First-principles data

Formula & System & Method & Remark & Result \\
\hline
(101) surface of α-cristobalite SiO$_{2}$ with a single-silanol density of 4.9 nm⁻² & N atom (in C12H31GaN3; bonded to 2 C and Ga; accepting an H bond from O) of reacted Ga(NEt2)3 (turned into C12H31GaN3 (with H from the slab, on O)), θ = 0.61 nm⁻² & HSE06 ΔSCF on r²SCAN+rVV10 geometries & not checked against measurements; other products may be lower & core-level N 1s binding-energy shift (relative to N bonded to 2 C and Ga in gaseous Ga(NEt2)3) 0.55 eV \\
a-Al$_{2}$O$_{3}$ (7.2 OH/nm²) & N atom (bonded to 2 C and Mo) of intact adsorbed Mo(NtBu)2(NMe2)2, θ = 0.45 nm⁻² & r²SCAN ΔSCF on r²SCAN+rVV10 geometries & not checked against measurements; one small patch, and a learned potential made the glass; the surface is metastable, as it has a lower form; at best metastable, as a reacted form is lower; a bond of the surface opens & ΔE$_{B}$(N 1s) vs. N bonded to 2 C and Mo in gas-phase Mo(NtBu)2(NMe2)2 0.55 eV; initial-state part of the N 1s shift (relative to N bonded to 2 C and Mo in gaseous Mo(NtBu)2(NMe2)2) 1.39 eV; final-state (screening) part of the N 1s shift (relative to N bonded to 2 C and Mo in gaseous Mo(NtBu)2(NMe2)2) -0.84 eV \\